Calculated properties

| formula | space group | case | functional | remark | result |
|---|---|---|---|---|---|
| potassium-doped Hf0.5Zr0.5O2 in the polar Pca2_1 phase, K on 6.25% of cation sites with compensating V_O on 4.69% of O sites | - | fully relaxed Hf15Zr15K2O61 supercell, one special quasi-random structure | r2SCAN+rVV10 | not checked against measurements; a more distorted form of the stress-free polar phase is lower | mean optical permittivity 4.73 |
| monoclinic Hf0.5Zr0.5O2, space group P21/c, with Si on 3.12% and Ce on 3.12% of cation sites | - | fully relaxed Hf15Zr15SiCeO64 supercell, one special quasi-random structure | LDA | not checked against measurements | mean optical permittivity 5.14 |
| Mo(110), with half a layer of O in threefold hollows (2×1) | - | surface O atom (bonded to 3 Mo, and to W of the adsorbate; 0.2 Å above the adsorbate-free surface's top heavy atom) beside intact adsorbed WCl5, coverage 0.89 per nm² | r2SCAN on r2SCAN+rVV10 geometries | partly dissociated, with a bond stretched by over 18%; at best metastable, as a reacted form is lower | Bader charge of O (ground state) -1.19 e |
| theta-TaN | P-6m2 | Au on Ta's site next to a vacancy of Ta, in the lowest form on its migration path | RPBE | a rival form or path lies close; not checked against measurements | relaxation volume 0.4 Å³ |
| clean Ge(100)-p(2×2) with buckled dimers | - | surface Ge atom (bonded to 3 Ge, and to Cl of the adsorbate; 0.6 Å below the adsorbate-free surface's top heavy atom) beside intact adsorbed AlMe2Cl, adsorption density 0.78 nm⁻² | r2SCAN on r2SCAN+rVV10 geometries | at best metastable, as a reacted form is lower | Bader charge of Ge (ground state) 0.26 e; Bader charge of Ge (with the core hole, counting its charge) 0.03 e |
| Ge–O bond-breaking reaction in aqueous HF2⁻ etching of SiGe oxide, modeled by the Ge(OH)F2-OSiH3 cluster | - | with 3 extra explicit water molecules and 1 M etchant, via an associative route other than the lowest route identified | ωB97M-V/C-PCM//B3LYP-D4 | this method missed its lab check; rough, as a constrained structure stands in for a saddle | Gibbs energy barrier at 25 °C (largest rise from the reactants or any minimum reached first) 38.7 kJ/mol |
| wurtzite GaN | P6_3mc, #186 | defect pair of germanium replacing gallium and a nitrogen interstitial, charge +1, spin 1/2, about C1 symmetry, nucleus: Ga with 4 N at 1.91 to 1.94 Å, 2.64 Å from the atom with the most spin | DD-PBE0 on HSE06 geometries | the isotropic part lacks core polarization | isotropic ⁶⁹Ga hyperfine coupling a 78.9 MHz; axial ⁶⁹Ga hyperfine coupling b (A∥ = a + 2b) 12.9 MHz |
| Si–O bond cleavage in SiF3-OSi(OH)3 (a cluster model of SiO2) by OH⁻ in aqueous solution | - | with 4 extra explicit water molecules and 1 M etchant, via an associative route | PBE0-D3(BJ)/SMD//B3LYP-D4 | this method missed its lab check | Gibbs energy of the reactant complex relative to the separated reactants (25 °C) -33.2 kJ/mol; Gibbs energy of the first intermediate relative to the separated reactants (adduct, 25 °C) -31.2 kJ/mol; Gibbs energy of the second transition state relative to the separated reactants (2 H transfers, 25 °C) -36.0 kJ/mol; Gibbs energy of the second intermediate relative to the separated reactants (adduct, 25 °C) -83.6 kJ/mol; Gibbs energy of the third transition state relative to the separated reactants (Si-O forms, 25 °C) -45.3 kJ/mol; Gibbs energy of the third intermediate relative to the separated reactants (adduct, 25 °C) -50.1 kJ/mol |